At the RPBE level, the clean ZrN(100) surface with an adsorbed Zn_5 cluster (adsorption only, no surface reaction) (remark: the same calculation in r2SCAN+rVV10 missed its lab check; a larger cell may hold a lower, longer shape; the program warned about an electronic state) shows an energy of the heaped or upright form less the flat-lying form of 0.05 eV.
According to HSE06 ΔSCF on r2SCAN+rVV10 geometries, a surface Ge atom (bonded to 3 Ge, and to C of the adsorbate; 0.4 Å below the adsorbate-free surface's top heavy atom; one of 2 alike) beside the adsorbed product of the step InMe2* → InMe* + Me* (earlier: InMe3 dissociates at its bond to Me) on bare Ge(100) in the p(2×2) buckled-dimer reconstruction (adsorbate coverage of 0.78 per nm²) (remark: its lab check passed, but had no case like this; a 3p hole stands in for the 3d one; the product may have lower forms) has a core-level Ge 3d5/2 binding energy (from the vacuum level of the adsorbate-free surface, calibrated to one measured line) of 33.82 eV and a core-level Ge 3d5/2 binding-energy shift (relative to the substrate's own line) of 0.00 eV.
At the DD-r2SCAN level, Sc on Ga's site next to interstitial Be in wurtzite GaN (P63mc) (in its lowest form at each charge) (remark: not checked against measurements) shows a relaxation volume (charge +2, Fermi level at the valence band top) of 12.3 Å³, a relaxation volume (charge +2, Fermi level at the conduction band bottom) of 24.4 Å³, a slope of the formation energy with tensile biaxial strain in the (001) plane (charge +2, Fermi level at the valence band top) of -288 meV/%, a slope of the formation energy with tensile strain under uniaxial stress along [100] (charge +2, Fermi level at the valence band top, minimum over orientations) of -108 meV/% and a slope of the formation energy with tensile strain under uniaxial stress along [100] (charge +2, Fermi level at the valence band top, maximum over orientations) of -75 meV/%.
According to HSE06 ΔSCF on r2SCAN+rVV10 geometries, an O atom (bonded to H and C, and to La of the surface; donating an H bond to O) of intact adsorbed acetylacetone (enol) on hydroxylated (0001) surface of hexagonal La2O3 with 10.0 OH groups per nm² (adsorbate coverage of 0.83 per nm²) (remark: its lab check passed, but had no case like this; one of several forms of this termination; the surface is metastable, as it has a lower form; the substrate's O line converged slowly; at best metastable, as a reacted form is lower; a bond of the surface opens; a little less sure, as it converged slowly) has a core-level O 1s binding-energy shift (relative to the substrate's own line) of 3.62 eV.
According to HSE06, Zr_Ga-V_O in beta-gallium oxide (C2/m, no. 12) (mean bond lengths 2.00 Å to the 6 O neighbours of the Ga site and 1.87 Å to the 3 Ga neighbours of the O site, net magnetization 0 μB at charge +1 and 1 μB at charge 0) (remark: the pair isn't bound at some charges) has a transition level above valence band (+1/0) of 4.09 eV and a transition level below conduction band (+1/0) of 0.12 eV.
At the LAK on r2SCAN geometries level, a Zn atom (bonded to 4 O; 2.91 Å from the defect) at interstitial H (charge -1; as a hydroxyl; nearest metals Zn at 2.6 Å, In at 2.8 Å, Ga at 2.8 Å, In at 2.8 Å and Zn at 2.9 Å) in a-In–Ga–Zn–O with cation ratio In:Ga:Zn = 3:1:2 (remark: such values missed their lab check; a learned potential made the glass; it may ionize in a larger cell; metals trap two of the electrons, and in HSE06 such forms are almost never as stable as charge +1) shows a quadrupole coupling C_Q of ⁶⁷Zn of -15.1 MHz.
At the rev-vdW-DF2 level, adsorbed SiHCl3 on the silicon-terminated (111) surface of C54-phase TiSi2 already bearing 13.2 fluorine adatoms per square nanometer (slab cell with a surface area of 1.36 nm²) (remark: this method missed its lab check on clean surfaces; the surface itself rearranges; the layer rearranges into a lower form than its reference; a pose with a barely broken bond is lower; an adsorbed state may be short-lived; the search may have missed a lower arrangement of the layer; may include a further rebuilding of the surface; the layer is metastable) shows a change in adsorption energy from the clean surface (positive if weaker) of -0.01 eV.
At the transition-state theory on HSE06-D3(BJ)//r2SCAN+rVV10 level, the etch step (*O)3SiF + H2O(g) → (*O)2SiF(OH) + *OH (H2O breaking the Si-O back bond; biaxially strained by +2%) on α-cristobalite SiO2(101) with 4.9 single silanols per nm² (1.70 nm² cell) (remark: r2SCAN+rVV10 missed its lab check on barriers; a higher saddle may lie on the way) shows a log10 of the rate of crossing the barrier in s⁻¹ (from the gas at 1 Torr, per free site, 25 °C) of -15.1, a log10 of the rate of crossing the barrier in s⁻¹ (from the gas at 1 Torr, per free site, 250 °C) of -7.7, a log10 of the rate of crossing the barrier in s⁻¹ (from the gas at 1 Torr, per free site, 600 °C) of -3.7, a log10 of the rate constant of crossing the barrier in s⁻¹ (from the adsorbed state, 25 °C) of -14.9, a log10 of the rate constant of crossing the barrier in s⁻¹ (from the adsorbed state, 250 °C) of -3.2 and a log10 of the rate constant of crossing the barrier in s⁻¹ (from the adsorbed state, 600 °C) of 3.1.
At the RPBE level, Pd ad-cluster of 4 atoms on Pt(111) (most favorable adsorption geometry found, cluster unreacted with the surface) (remark: the same calculation in r2SCAN+rVV10 missed its lab check) shows a binding energy per atom against isolated adatoms (positive if bound) of 0.11 eV, an energy to detach one atom as an isolated adatom of 0.17 eV, a binding energy per atom against free atoms (positive if bound) of 2.79 eV and an energy to split into adsorbed clusters of 2 and 2 atoms of 0.29 eV.
At the r2SCAN-D4/SMD//B3LYP-D4 level, the cleavage of the Si–Ge bond by HF in water for the Si(GeH3)(OH)F-GeH3 cluster model of SiGe (3 additional explicit water molecules, 1 M etchant, associative mechanism) (remark: this method missed its lab check; ωB97M-V's barriers for Ge and SiGe are far above those from measured etch rates) shows a Gibbs energy barrier at 25 °C (largest rise from the reactants or any minimum reached first) of 56.3 kJ/mol and a log10 of the Eyring rate per bond in s⁻¹ (25 °C, 1 mol/L of etchant) of 2.9.
At the HSE06 level, N_O-V_Zn in wurtzite zinc oxide (net spin moment: 1 μB for charge +2, 2 μB for charge +1) (remark: one charge is never the lowest (negative U); the same atoms are lower as another defect; it has rearranged away from the named sites; one vibration describes it poorly; from an extrapolated curve; such values missed their lab check) shows a Huang Rhys factor (charge +2, from the geometry of charge +1) of 34 and a Huang Rhys factor (charge +1, from the geometry of charge +2) of 110.
At the DD-PBE0 on HSE06 geometries level, Mg_Si-Si_N in β-silicon nitride (charge -2, spin 1/2, on the N site with 3 Si at a mean 1.74 Å, about Cs symmetry, nucleus: Si with 4 N at 1.69 to 1.74 Å, 4.14 Å from the atom with the most spin, mean of 2 alike) shows a net spin on the atom (in its Voronoi cell) of 0.009 electrons.
According to r2SCAN, a Zn atom (bonded to 4 O; 2.67 Å from the defect) at an O vacancy with one H 3.2 Å away (charge -1; as H on metal; the missing O was bonded to 4 Zn; the metals nearest to the vacant site are Zn at 1.5 Å, Zn at 1.6 Å, Zn at 2.0 Å, Zn at 2.7 Å and Zn at 3.2 Å) in amorphous InZnO_x (In/Zn = 1/3) (remark: not checked against measurements; a learned potential made the glass; it may ionize in a larger cell; metals trap two of the electrons, and in HSE06 such forms are almost never as stable as charge +1; without the cell's charged background, about 0.2 eV higher per unit of positive charge; with the core hole its sign may differ) has an initial-state Zn 1s binding-energy shift (relative to its element's mean in the defect-free film) of 0.23 eV and an initial-state Zn 1s binding-energy shift (relative to the same atom without the defect) of 0.17 eV.
At the r2SCAN molecular dynamics level, the recoil ejection of AlF from the surface of surface obtained by adding 13.3 F atoms per nm² to bare Al(110) (AlF with its shared ligands kicked outward normal to the surface, its Al bonded to 1 surface Al and 5 surface F atoms, its F atoms making 1 bonds to surface Al, Al 2.37 Å under the uppermost atom, 0.90 nm², 0 K, one run at 12.36 eV recoil) shows a largest displacement in the slab (as the AlF comes clear) of 3.37 Å.
According to HSE06 on r2SCAN+rVV10 geometries, polar orthorhombic (Pca21) Hf0.5Zr0.5O2 with Be on 3.12% of the cation sites and compensating vacancies on 1.56% of the O sites (clamped to the polar phase's (001) plane at +2% biaxial strain, in its own lowest orientation, one quasi-random Zr16Hf15BeO63 cell) (remark: not checked against measurements) has a calculated band gap (counting any defect levels) of 5.45 eV.
At the HSE06 at r2SCAN's lattice level, Ge_C-C_i in carbon (C) (Fd-3m, no. 227) (charge -1, Cs symmetry, local vibrational mode: the 2nd highest of 5 found about its light atoms) (remark: the defect has a further local mode, which wasn't calculated) shows a harmonic wavenumber of 1648 cm-1.
At the DD-PBE0 on HSE06 geometries level, S_C-V_C in 4H-silicon carbide (P63mc, no. 186) (4H polytype, charge +1, spin 1/2, on the hexagonal site of C and the quasi-cubic site of C, about Cs symmetry, nucleus: Si with 4 C at 1.87 to 1.90 Å, 3.07 Å from the atom with the most spin, mean of 2 alike) (remark: rough, as it's sensitive to the k-mesh; the isotropic part lacks core polarization) shows an isotropic ²⁹Si hyperfine coupling a of -5.88 MHz and an axial ²⁹Si hyperfine coupling b (A∥ = a + 2b) of -2.51 MHz.
According to r2SCAN with HSE06 band edges, the Fe_i defect in o-hafnium oxide (Pca21, no. 29) (best-case growth conditions for incorporation, μ_Fe = 0 eV with the elemental standard state as zero) (remark: a lower state may be missing; not checked against measurements) has a formation energy with Fermi level at valence band top (charge -2) of 14.85 eV and a formation energy with Fermi level in mid gap of 3.65 eV.
At the LAK on r2SCAN geometries level, an In atom (bonded to 6 O at 2.09 to 2.30 Å) in a-In–Ga–Zn–O with cation ratio In:Ga:Zn = 2:3:1 (defect-free, melt-quenched sample 5) (remark: such values missed their lab check, which had only other elements; a learned potential made the glass; the sign means little, as η is near 1) shows a quadrupole coupling C_Q of ¹¹⁵In of -108 MHz.
At the r2SCAN+rVV10 level, polar orthorhombic (Pca21) Hf0.5Zr0.5O2 with Sc on 3.12% of the cation sites and H on 1.56% of the anion sites (stress-free, one quasi-random Zr16Hf15ScO63H cell, uniform polarization reversal with the polar and spacer layers swapping roles) (remark: not checked against measurements; another path to the same state is lower) shows a switching barrier of 103.0 meV per formula unit.
At the r2SCAN+rVV10 level, the reaction Mg-O + NH3 → Mg-NH2 + H-O of one molecule with one Mg-O bond in amorphous MgSiO3 (mean over 3 typical bonds) (remark: barely checked against measurements; a learned potential made the glass; probably about 0.2 eV too low, to judge by coupled cluster on molecules; the search is unsure in glasses with a metal; at some sites the attacked bond doesn't fully break; at some sites a higher saddle may lie on the way) shows a transition-state energy (relative to the free gas and the empty glass) of 2.13 eV.
At the ωB97M-V/SMD//B3LYP-D4 level, the intermediate in the aqueous cleavage of the Si-Si bond of SiH(SiH3)2-SiH3 (a cluster model of silicon) by HF (1 further explicit water, etchant at 1 mol/L, associative path; at this point: adduct) shows a Si-Si Wiberg bond order (bond to the leaving group) of 0.69, an intrinsic atomic orbital charge on the central Si of 0.47 e, an intrinsic atomic orbital charge on the leaving Si of 0.14 e and a Si-F Wiberg bond order (new bond) of 0.35.
According to r2SCAN, an O atom (bonded to 2 In and 2 Zn; 2.61 Å from the defect) at interstitial H (charge -1; as H on metal; nearest metals In at 1.8 Å, In at 2.1 Å, In at 2.4 Å, Zn at 3.0 Å and Zn at 3.1 Å) in amorphous In-Zn oxide (In:Zn = 2:1) (remark: such values missed their lab check; a learned potential made the glass; usually not the lowest form at this charge) has a quadrupole coupling C_Q of ¹⁷O of 2.70 MHz and a field-gradient asymmetry η of 0.45.
At the r2SCAN level, an In atom (bonded to 5 O; 2.46 Å from the defect) at two interstitial H from a split H2 (charge 0; as one H on metal and a hydroxyl; the metals nearest to either H are In at 1.9 Å, In at 2.0 Å, In at 2.5 Å, In at 2.6 Å and In at 2.7 Å) in a-In–Ga–Zn–O with cation ratio In:Ga:Zn = 10:1:1 (remark: not checked against measurements; a learned potential made the glass; with the core hole its sign may differ) shows an initial-state In 1s binding-energy shift (relative to its element's mean in the defect-free film) of 0.78 eV and an initial-state In 1s binding-energy shift (relative to the same atom without the defect) of 0.56 eV.
At the r2SCAN level, a Zn atom (bonded to 4 O; 2.56 Å from the defect) at interstitial H (charge +1; as a hydroxyl; nearest metals Zn at 2.3 Å, Zn at 2.6 Å, In at 2.7 Å, Ga at 2.7 Å and Zn at 2.7 Å) in amorphous InGaZnO4 (cooled at 270 K/ps) (remark: not checked against measurements; a learned potential made the glass; without the cell's charged background, about 0.2 eV higher per unit of positive charge; with the core hole its sign may differ) shows an initial-state Zn 1s binding-energy shift (relative to its element's mean in the defect-free film) of 0.92 eV and an initial-state Zn 1s binding-energy shift (relative to the same atom without the defect) of 0.29 eV.
At the HSE06-D3(BJ)//r2SCAN+rVV10 level, the etch step HCl(g) → Cl (on 1 Al) + H (on 1 OH) (HCl splitting its H-Cl bond, starting over Al and O) on α-Al2O3(1-102) hydroxylated to 4.1 terminal OH and 4.1 bridging OH per nm² (A_cell = 1.22 nm²) shows a calculated gap of the thin slab with its surface states (before the step) of 6.15 eV, a highest occupied level of the slab (before the step, relative to vacuum) of -7.38 eV, a lowest unoccupied level of the slab (before the step, relative to vacuum) of -1.23 eV and a calculated gap of the thin slab with its surface states (with the products adsorbed) of 6.04 eV.
According to harmonic transition-state theory on RPBE//rev-vdW-DF2, the dissociation of adsorbed CH3CH2OH into adsorbed CH3CH2O and H on Cl-precovered Mo(110) (8.9 Cl atoms per nm²) (slab cell with a surface area of 1.12 nm²) (remark: the reactant is unbound in this method, so this means little) has a log10 of the forward rate constant in s⁻¹ (200 °C) of -6.0, a log10 of the forward rate constant in s⁻¹ (300 °C) of -3.1 and a log10 of the forward rate constant in s⁻¹ (400 °C) of -1.1.
According to TASK on r2SCAN geometries, Si3Ge (P-4m2) with V on 6.25% of the Ge sites (7.5×10²⁰ cm⁻³) (ordered alloy, periodic array of neutral dopants, at the undoped r2SCAN lattice, no spin-orbit coupling) (remark: not checked against measurements) has an energy of the conduction valley at 0.33 of the way from Γ to Z relative to the band edge (undoped host) of 0.254 eV.
At the ωB97X-D3(BJ) level, gaseous MoCl5(thf) (name: pentachloro(tetrahydrofuran)molybdenum) shows a highest Hirshfeld spin population on one Cl atom of 0.07 and a Hirshfeld spin population on the tetrahydrofuran ligand of 0.02.
At the HSE06 on r2SCAN+rVV10 geometries level, the antipolar Pbca phase of HfO2 with 6.25% Ti substitution on the cation sublattice (film constrained in plane to the (001) net of the polar phase, biaxially strained by +2%, own lowest-energy orientation, alloy modeled by one Hf30Ti2O64 SQS) (remark: not checked against measurements) shows an energy relative to the polar Pca21 film of -2.2 meV per formula unit.
According to PBEsol on HSE06 geometries, an N vacancy (charge -1; 5.3 Å into the amorphous Si3N4 from the interface at the N face (000-1) of GaN; nearest its centre are Si at 1.3 Å, Si at 1.8 Å and Si at 1.9 Å) in a stack of Si3N4/GaN (polar faces) (remark: atoms' shifts narrowly missed their lab check; one small model of the interface) has an initial-state N 1s binding-energy shift caused by the defect (one atom 3.0 Å from the defect's centre, the lower in value of 2 sorts there) of -0.68 eV, an initial-state N 1s binding-energy shift caused by the defect (one atom 3.0 Å from the defect's centre, the higher in value of 2 sorts there) of -0.56 eV, an initial-state Si 2p binding-energy shift caused by the defect (one atom 3.2 Å from the defect's centre) of -0.25 eV, an initial-state Si 2p binding-energy shift caused by the defect (one atom 3.4 Å from the defect's centre, the lower in value of 2 sorts there) of -0.56 eV and an initial-state Si 2p binding-energy shift caused by the defect (one atom 3.4 Å from the defect's centre, the higher in value of 2 sorts there) of -0.33 eV.
According to r2SCAN+rVV10, Ti(NMe2)4 adsorbed on bare θ-TaN(0001), ending in Ta (1.12 intact molecules per nm²) (remark: the program warned about an electronic state; the surface is metastable, as it has a lower form; at best metastable, as a reacted form is lower in r2SCAN+rVV10) has a net Bader charge on the adsorbate of -0.81 e and a work function change on adsorption of -2.07 eV.